Computed values

GaZr2 [I4/mmm, tetragonal] / BLYP / DOS near E_F (about ±0.2 eV): 0.948 states/eV per atom / ⟨v_F⟩: 3.541 10⁵ m/s
SnMoW6 [Pm-3, cubic], using the Nb6MoSn cell parameters / r2SCAN+SOC (remark: doubtful) / DOS near E_F (about ±0.2 eV): 0.551 states/eV per atom
Au4Sc [I4/m] / WC / DOS near E_F (about ±0.2 eV): 0.278 states/eV per atom
WC-type niobium nitride, uniaxial strain ε = -3% along [11-20] / PBEsol / DOS near E_F (about ±0.2 eV): 0.106 states/eV per atom / strain energy per atom: 16.92 meV/atom / σ_uniaxial (tensile > 0): -17.44 GPa